Compound	System	Theory	Remark	Result
a free-standing (111) film of 5 cation layers cut from polar orthorhombic (Pca21) ZrO2	polar axis c, with 2 × (OH⁻ added on the positive face and H⁺ added on the negative face) per 46 Å² cell	PBEsol on r2SCAN+rVV10 geometries	not checked against measurements; includes the effect of the field from its faces' net charge	excess energy per surface area (mean of both faces, relative to the crystal and free H2O at 0 K) 0.685 J/m²; energy relative to the bulk monoclinic (P21/c) phase and free H2O at 0 K 248.0 meV per cation; energy change from the bare film (per pair of charges put on the faces, taking up H2O, negative if favorable) -1.731 eV
substrate-free Hf$_{0.5}$Zr$_{0.5}$O$_{2}$ film 2 cation layers thick, cut parallel to the (100) plane of the non-polar Pbcn crystal	bare slab with cations ordered in alternating Hf and Zr planes, Miller indices for a 4.9 × 5.7 × 5.2 Å cell	r2SCAN on r2SCAN+rVV10 geometries	not checked against measurements; the film left that phase as it relaxed, and what it became depends on the search	excess energy per surface area (mean of both faces, relative to the crystal) 1.324 J/m²; energy relative to the bulk monoclinic (P21/c) phase 1333.4 meV per cation; magnitude of the difference between its faces' vacuum levels 0.00 eV
a free-standing (011) film of 8 cation layers cut from polar orthorhombic (Pca21) HfO2	polar axis c, at -1.5% biaxial strain, bare, faces named by its polarization as cut	HSE06 on r2SCAN+rVV10 geometries	not checked against measurements; the film left that phase as it relaxed, and what it became depends on the search	excess energy per surface area (mean of both faces, relative to the equally strained crystal) 1.269 J/m²; energy relative to the bulk monoclinic (P21/c) phase without strain 450.3 meV per cation; vacuum level at the polarization's positive face minus that at its negative face 0.00 eV